Calculations on Cd2InSbS4Br2 [Cm] with r²SCAN (remark: doubtful: it includes the strain energy of another functional's geometry) yield an energy of mixing from CdSbS2Br and CdInS2Br in the C2/m structure of 41.38 meV/atom.